Calculated properties

rhombohedral Ta$_{4}$Nb$_{2}$VC$_{7}$ (R3m) by DFT (PBEsol) -> density of states N(E) averaged over approximately E$_{F}$ ± 0.4 eV 0.368 states/eV per atom, Voigt–Reuss–Hill shear modulus 222.2 GPa, Young's modulus (Voigt–Reuss–Hill average) 544.9 GPa, single-crystal elastic constant C11 614.2 GPa, single-crystal elastic constant C12 169.6 GPa, single-crystal elastic constant C13 213.3 GPa
HfTe3 (P21/m), Sn substituting for Hf, 12.5% Sn by rev-vdW-DF2 (remark: doubtful) -> density of states N(E) averaged over approximately E$_{F}$ ± 0.4 eV 0.422 states/eV per atom
(100) rutile chromium dioxide surface (P4$_{2}$/mnm), 11.0 Å film by DFT (r2SCAN) -> E$_{vac}$ − E$_{F}$ 6.6 eV
TiO2 (Pnma), (001) surface, 9.0 Å film by HSEsol -> calculated bandgap energy 4.1 eV [experiment: bulk TiO2 (anatase, I41/amd): band gap = 3.2 eV]